Calculated properties

formula	space group	system	measured	method	remark	result
Ti2Ru3Sb2	R3m	(11-20) surface, 6.5 Å film	-	N12	doubtful: it includes the strain energy of another functional's geometry	E_surf 1.91 J m⁻²
YScSi3Ge3	C2/m	-	-	HSE06 hybrid DFT	-	density of states within about 0.4 eV of the Fermi energy 0.298 states/eV per atom; mixing enthalpy with respect to C2/m Y2Si3Ge3 and C2/m Sc2Si3Ge3 16.92 meV/atom
SrPd4Si2	P42/mnm	neutral B interstitial, 28-atom cell	-	DFT-LDA	-	density of states within about 0.4 eV of the Fermi energy 0.445 states/eV per atom
CoSi	Pnma	(1 0 0) face, 7.9 Å thin film	CoSi (P213): work function = 4.87 eV (polycrystal)	r2SCAN+rVV10	-	WF 4.98 eV
AlSiY	I4_1md	(1 1 0) face, 4.3 Å thin film	-	SOGGA	-	density of states within about 0.2 eV of the Fermi energy 0.374 states/eV per atom
beta-Be3N2	-	(10-10) face, 4.9 Å thin film	-	r2SCAN meta-GGA	-	ionization potential (IP) 5.21 eV
CrB-type BMn	-	Rh replacing Mn, substituted fraction x = 1/12	-	r2SCAN meta-GGA	-	lattice constant a 3.006 angstrom; unit-cell edge length b 7.683 angstrom; c-axis length 2.958 angstrom; mean dopant-site bond length (CN = 7) 2.239 angstrom; ΔV_atom/V_atom 2.367 %
Al4CoRhRu2	R3m	(11-20) face, 6.2 Å thin film	-	r2SCAN meta-GGA	doubtful: it includes the strain energy of another functional's geometry	E_surf 2.46 J m⁻²